DFT results

KNaSr3Sn2 (space group R3m) by HSE → calculated band gap 0.81 eV
BaLuCuSe3 (space group Cmcm, orthorhombic) by HSE → calculated band gap 1.78 eV
K3LiSiO4 (space group C2, monoclinic) by GGA-PBE → calculated band gap 3.34 eV
SrBe2F6 (space group Fmm2, orthorhombic) by HSE → calculated band gap 9.54 eV
Cs3Au3SbP (space group R3m, rhombohedral) by HSE → calculated band gap 1.86 eV
SrBeGe2S6 (space group P1, triclinic) by HSE → calculated band gap 3.53 eV
Eu(PF6)Cl (space group P63/mmc, hexagonal) by r2SCAN+rVV10 → calculated band gap 1.83 eV
SrAu2Cd2 (space group I4/mmm, tetragonal) by r²SCAN → calculated band gap 0.00 eV
KCuAu2S2 (space group P2/c, monoclinic) by HSE → calculated band gap 2.06 eV
CsBO2 (space group Cmc21, orthorhombic) by r2SCAN+rVV10 → calculated band gap 4.21 eV
YFeIrO6 (space group P312, trigonal) by r2SCAN+U → calculated band gap 0.59 eV
Li3W2N4 (space group R-3m, rhombohedral) by r²SCAN → calculated band gap 0.00 eV